DFT results

Formula	System	Method	Remark	Arrhenius activation energy referenced to the adsorbed state at 250 °C [eV]	log k (base 10, k in s⁻¹) for the surface reaction from the adsorbed state at 250 °C	log10 of the reverse rate constant in s⁻¹ at 250 °C
amorphous SiO2 surface with an OH density of 4.1 nm⁻²	reaction O-H* + Mo(C6H6)2 → O-Mo(C6H6)(C6H6·H)* at a full inhibitor layer of bis(dimethylamino)dimethylsilane (bound by SiMe2(NMe2)2 + H* → SiC4H12N* + C2H7N; 2.1 per nm²), less one molecule per cell,, A = 1.45 nm², P = 10 Pa	transition-state theory on optB88-vdW//r²SCAN+rVV10	not checked against measurements; a spectator ligand has slipped on or left its metal; one patch of a glass that a learned potential made; the reference layer relaxed to a lower form; the slab has a lower form; with estimated vibrations	1.72	-4.6	-0.8